Calculated properties

formula & system & method & remark & E_t − E_v (+3/+2), a-In3GaZn2O8 [eV] & E_t − E_v (+2/+1), a-In3GaZn2O8 [eV] & E_t − E_v (+1/-1), a-In3GaZn2O8 [eV] \\
\hline
near-interfacial V_O defect with one N atom added, a-HfO2 on a-In3GaZn2O8 & 0.5 Å from interface 2 on the amorphous In3GaZn2O8 side & TASK & one site in one model; the glass itself may hold the carrier; includes a wider rearrangement of the stack; the same calculation in HSE06 missed its lab check & 0.53 & 0.32 & 1.18 \\